Calculations on AuCu (space group Pmma) with DFT-r2SCAN yield a 450 nm reflectance of 54 %, a 550 nm reflectance of 63 %, a 633 nm reflectance of 69 % and a 650 nm reflectance of 72 %.
With DFT-r2SCAN, we obtain for Sc2LiNaF8 (space group Cmmm) an energy separation ΔE to the next valence band of 0.01 eV.
Calculations on BaPtH6 (space group R-3m) with DFT-r2SCAN yield a principal EFG component Vzz at the Ba site of 3.69 ×10²¹ V/m², a Ba-site field-gradient asymmetry parameter of 0.00, an abs(CQ) for Ba of 21.1 MHz, a highest Ba NQR frequency of 10.5 MHz, a principal EFG component Vzz at the H site of 1.30 ×10²¹ V/m² and a H-site field-gradient asymmetry parameter of 0.14.
Calculations on La5SnSe4 (space group I4/m) with r2SCAN+rVV10 yield a band center ε_5p − EF of occupied Sn states of -1.61 eV, an occupation n_4p per Se atom of 4.5 and a band center ε_4p − EF of occupied Se states of -4.29 eV.
Calculations on VOF (space group P2/m) with r2SCAN+U yield a me* at 15° from the ab-plane normal of 1.6 m₀, an effective electron mass in the b direction of 2.2 m₀ and a me* at 15° from a of 9.9 m₀.
Calculations on NiCoZr2 (space group P2_1/m) with DFT-r2SCAN yield a volume of 16 Å^3/atom.
With DFT-r2SCAN, we obtain for Ra3Ti2O7 (space group I4/mmm) an electron effective mass in the ab plane of 0.51 m₀.
With r2SCAN+rVV10, we obtain for SnSr7P6 (space group Ibam) a c-axis hole mass mh,c of 1.8 m₀, a hole effective mass along a of 1.9 m₀ and a hole effective mass along [010] of 6.3 m₀.